formula  space group  theory  remark  result
tetragonal zirconium tantalum carbide ZrTaC$_{2}$  P4/mmm  RPBE  doubtful  D(E) averaged from about 0.4 eV below to about 0.4 eV above E$_{F}$ 0.282 states/eV per atom
monoclinic Mo$_{3}$SSe$_{4}$Te  Cm  LDA  -  directionally averaged hole effective mass (harmonic mean) 0.945 m_e